First-principles data

Compound, System, Theory, Remark, Shift on doping of the fourth-lowest level into which the conduction band edge splits [eV], Spectral weight of the fourth-lowest level into which the conduction band edge splits [%], Shift on doping of the fifth-lowest level into which the conduction band edge splits [eV], Spectral weight of the fifth-lowest level into which the conduction band edge splits [%]
2H-MoSe2 (P63/mmc) substitutionally doped with osmium to 6.7×10²⁰ cm⁻³ (4.17% of the molybdenum sites), "layered bulk, q = 0 dopants in a periodic supercell, cell fixed at the host r2SCAN+rVV10 lattice, dopant site mm2, spin-orbit coupling not included", TASK on r2SCAN+rVV10 geometries, "not checked against measurements; another form is close in energy, and other methods may prefer it", 0.062, 9, 0.225, 7